Simulation summary

The reaction O-H* + Mo(NMe2)4 → O-Mo(NMe2)3* + HNMe2 (Mo(NMe2)4 = tetrakis(dimethylamido)molybdenum) on amorphous HfO₂ surface with an OH density of 6.7 nm⁻² (1.19 nm² cell) was studied in r²SCAN+rVV10 (remark: one patch of a glass that a learned potential made), where its length of the new Mo-O bond in the product equals 1.91 Å.